We ran r²SCAN on SrPbGeO4 [P212121] and found that its heat of formation is -2.17 eV/atom. When YPd2Al3 [P6/mmm] is calculated with GGA-PBE, the theoretical energy gap is 0.00 eV. When Ba2NbN3 [Cmc21] is calculated with r²SCAN, the V/N is 21.1 A^3/atom. We ran r²SCAN on K2Cd(N3)4 [C2/m] and found that its theoretical Eg^dir is 3.35 eV. When cerium phosphate (CePO4) [I41/a] is calculated with r²SCAN (remark: the magnetic order is undecided), the net magnetization is 0.17 μB per atom. When chromium diboride (CrB2) [P63/mmc] is calculated with r²SCAN, the heat of formation is -0.18 eV/atom. As measured, CrB2 (P6/mmm) has a formation enthalpy of -30 kcal/mol (298 K). When Li3LuO3 [Pm-3m] is calculated with r²SCAN, the mass density is 4.94 g/cc, the decomposition energy (negative if stable) is 127 meV atom⁻¹ and the E_coh per atom is 5.05 eV/atom. When Sc2Hf4O11 [P1] is calculated with GGA-PBE, the V/N is 12.4 A^3/atom. We ran r²SCAN on IrTeCl [P3m1] and found that its V/N is 25.4 A^3/atom. We ran r²SCAN on CuCo4FeS6 [C222] and found that its maximum atomic magnetic moment μ_max is 3.41 μ_B, its magnetic polarization J is 0.00 T and its energetic preference for ferromagnetism over the lowest-lying alternative ordering is -225 meV per magnetic atom. We ran r²SCAN on UMnC2 [Pnma] and found that its net magnetization is 0.00 μB per atom. When Cs5CuAs2 [R-3m] is calculated with HSE06, the theoretical Eg^dir is 1.88 eV.